Computed values

* tetragonal Ag2AlBO4 (space group #82), (100)-oriented surface, d_slab = 12.0 Å: optPBE-vdW electron affinity 4.73 eV
* orthorhombic La2Te3MoO12 (space group #62), Bi on the Te site (Bi_Te) (6-fold site), sublattice concentration 1/12: DFT (r2SCAN) net spin moment of the cell 1 μB, largest spin moment on one atom 0.316 μB
* GeP, neutral Ge antisite on the P site (Ge_P) in a sheet, supercell of 48 atoms, under phosphorus-rich conditions: MACE-MPA-0 (machine-learned potential) formation energy 0.62 eV
* SrPtZn (space group P4/nmm): GAM density of states within about 0.2 eV of the Fermi level 0.415 states/eV per atom
* triclinic Fe2Co4NiPd3 (space group #1): EAM (force field) shear modulus (Hill average) 49.72 GPa, Young's modulus (Hill average) 135.8 GPa, highest zone-centre vibration of the computed cell 270.1 cm⁻¹, energy of mixing from FeCo2Ni2 and FeCo2Pd2 in the C2/m structure 11.68 meV/atom, Poisson's ratio (Hill average) 0.365, longitudinal speed of sound in a polycrystal 4.924 km/s
* VPd3 (space group Pm-3m), Y substituting for V, 1 in 8: DFT (PBEsol) density of states within about 0.4 eV of the Fermi level 0.903 states/eV per atom, spin polarisation near the Fermi level 67.96 %, net spin moment of the cell 7.372 μB, largest spin moment on one atom 1.373 μB
* tetragonal Fe6Co4PdNi (space group #99): hybrid DFT (HSE06) (remark: doubtful: the cell isn't fully relaxed) density of states within about 0.4 eV of the Fermi level 0.271 states/eV per atom, spin polarisation near the Fermi level -14.00 %, largest spin moment on one atom 3.537 μB
* Nb8W (space group I4/mmm), (110) surface, 13.8 Å film: r²SCAN+SOC (remark: doubtful: it includes the strain energy of another functional's geometry) surface energy 2.24 J/m2
* tetragonal Fe9Se2S6 (space group #139): SevenNet-l3i5 (machine-learned potential) highest zone-centre vibration of the computed cell 411.2 cm⁻¹
* tetragonal GaAl2P2As (space group #119): DFT-LDA bulk modulus 86 GPa
* rhombohedral Ba2LaRuO6 (space group #148), Cl on the O site (Cl_O), sublattice concentration 1/18: DFT (r2SCAN) (remark: not the ground state) net spin moment of the cell 8 μB, largest spin moment on one atom 1.748 μB
* InAl5Sb6 (space group Pm), neutral In vacancy, 48-atom cell: r²SCAN+rVV10 (remark: doubtful) net spin moment of the cell 0.250 μB, largest spin moment on one atom 0.060 μB